First-principles data

* Li$_{2}$PbTiO$_{4}$ [Pmn2$_{1}$]: r²SCAN hole effective mass along c 0.92 m_e, m$_{h}$* along a 1.3 m_e, hole mass along the b-axis 13 m_e
* C$_{13}$H$_{11}$N [Pc]: r2SCAN+rVV10 m*$_{h}$ (18° off [10−1]) 1.1 m_e, m*$_{h}$ (18° off [101]) 3.0 m_e, hole mass along the b-axis 3.1 m_e
* ZrSe$_{2}$S [P2$_{1}$/m]: r2SCAN+rVV10 hole mass along the b-axis 0.20 m_e, m*$_{h}$ (16° off [101]) 2.6 m_e, m*$_{h}$ (14° off [10−1]) 3.8 m_e
* KPmO$_{2}$ [R-3m]: r²SCAN hole effective mass in the ab plane 1.9 m_e, hole effective mass along c 7.0 m_e
* Na3Tb2DyTe6 [C2/m]: r2SCAN+rVV10 hole mass along the b-axis 0.37 m_e, m$_{h}$* along a 0.37 m_e, effective mass of holes along c* 2.3 m_e
* CaGa$_{2}$As$_{2}$ [R-3m]: r²SCAN hole effective mass in the ab plane 0.35 m_e, hole effective mass along c 0.044 m_e
* Ag$_{2}$Zr$_{3}$OF$_{12}$ [R-3m]: r²SCAN hole effective mass in the ab plane 22 m_e
* C$_{20}$H$_{14}$CuO$_{10}$ [P-1]: r2SCAN+rVV10 hole band mass in a direction inclined at 29° to [100] 20 m_e
* Hf2ZrNi4Bi4 [I-42m]: r²SCAN hole effective mass in the ab plane 0.43 m_e, hole effective mass along c 13 m_e
* Rb$_{3}$Ag(SeO$_{4}$)$_{2}$ [P-3m1]: r²SCAN hole effective mass in the ab plane 4.1 m_e, hole effective mass along c 10 m_e
* K$_{5}$HCl$_{4}$ [R-3m]: r2SCAN+rVV10 hole effective mass in the ab plane 4.3 m_e
* C$_{8}$H$_{2}$ClIN$_{2}$S$_{2}$Se$_{2}$ [Pc]: r2SCAN+rVV10 hole mass along the b-axis 1.9 m_e, hole band mass in a direction inclined at 3° to [100] 11 m_e, effective mass of holes at 3° to the ab-plane normal 49 m_e
* Sc$_{2}$O(TeO$_{3}$)$_{2}$ [C2/c]: r²SCAN m$_{h}$* along a 5.9 m_e, hole mass along the b-axis 6.5 m_e, effective mass of holes along c* 22 m_e
* Na$_{2}$MnI$_{2}$Br$_{2}$ [Cmmm]: r2SCAN+U+rVV10 hole effective mass along c 0.32 m_e
* LiSnO(AsO$_{4}$) [C2/c]: r²SCAN valence-band hole effective mass at an angle of 12° to the reciprocal axis a* 2.4 m_e, m$_{h}$* (12° from c) 3.7 m_e, hole mass along the b-axis 26 m_e
* NaVO$_{2}$F$_{2}$ [P2$_{1}$]: r²SCAN hole mass along the b-axis 0.79 m_e, m*$_{h}$ (5° off [101]) 12 m_e